First-principles data

With RPBE//r²SCAN+rVV10, we obtain for Si0.5Ge0.5(100)-2×1 with one H per dimer atom, post-replacement of 6.5 H/nm² with I (1.23 nm² supercell) (remark: one random arrangement of the alloy; r2SCAN+rVV10 missed its lab check on level shifts) a vacuum potential energy step change from the unmodified surface, relative to the deep-slab potential of 0.61 eV.
With r²SCAN+rVV10, we obtain for Si(110), with one H on each top Si atom, after replacing 7.2 H per nm² by F (1.25 nm² cell) (remark: this method missed its lab check on level shifts) a vacuum potential energy step change from the unmodified surface, relative to the deep-slab potential of 1.28 eV.
Calculations on initially bare anatase TiO2(101), after replacing 5.2 O per nm² by S (1.16 nm² supercell) with RPBE//r²SCAN+rVV10 yield a vacuum potential energy step change from the unmodified surface, relative to the deep-slab potential of 0.77 eV.
With HSE06//r²SCAN+rVV10, we obtain for fluorinated rutile SnO2(110), with 4.7 terminal F and 4.7 bridging F per nm², after adsorbing 4.7 HF per nm² (1.29 nm² cell) (remark: a rebuilt layer, which a real surface needn't reach; sensitive to the slab's thickness) a vacuum potential energy step change from the unmodified surface, relative to the deep-slab potential of -0.32 eV.
Calculations on a rearranged form of bare monoclinic HfO2(001), after replacing 2.8 O per nm² by S (1.05 nm² cell) with rev-vdW-DF2//r²SCAN+rVV10 yield a vacuum potential energy step change from the unmodified surface, relative to the deep-slab potential of 0.47 eV.
With rev-vdW-DF2//r²SCAN+rVV10, we obtain for initially clean monoclinic ZrO2(-111) with 0.8 HCl per nm² adsorbed (1.33 nm² supercell) a vacuum potential energy step change from the unmodified surface, relative to the deep-slab potential of 0.10 eV.
Calculations on HBr-adsorbed β-Ga2O3(010) (rearranged, initially clean, 0.7 molecules/nm²) (1.37 nm² supercell) with HSE06//r²SCAN+rVV10 yield a vacuum potential energy step change from the unmodified surface, relative to the deep-slab potential of -0.29 eV.
With r²SCAN+rVV10, we obtain for OH-terminated α-cristobalite SiO2(101) (4.9 single Si-OH per nm²) after uptake of 0.6 HCl per nm² (1.63 nm² supercell) a vacuum potential energy step change from the unmodified surface, relative to the deep-slab potential of -0.01 eV.
With r²SCAN+rVV10, we obtain for AlN(10-10), with one NH2 on each top Al and one H on each top N, after adsorbing 2.2 HF per nm² (0.93 nm² supercell) a vacuum potential energy step change from the unmodified surface, relative to the deep-slab potential of 0.24 eV.
Calculations on pristine a-InGaZnO4 after adsorption of 5.2 H/nm² (1.16 nm² supercell) with r²SCAN+rVV10 (remark: a rebuilt layer, which a real surface needn't reach; one patch of a glass that a learned potential made) yield a vacuum potential energy step change from the unmodified surface, relative to the deep-slab potential of -0.90 eV.
With RPBE//r²SCAN+rVV10, we obtain for α-Al2O3(0001) (initially bare) at a coverage of 10.2 HF/nm² (1.37 nm² supercell) (remark: a rebuilt layer, which a real surface needn't reach) a vacuum potential energy step change from the unmodified surface, relative to the deep-slab potential of 1.34 eV.
With RPBE//r²SCAN+rVV10, we obtain for GaN(10-10) (initially clean) + 9.1 HF(ads) per nm² (0.99 nm² supercell) (remark: a rebuilt layer, which a real surface needn't reach) a vacuum potential energy step change from the unmodified surface, relative to the deep-slab potential of 0.42 eV.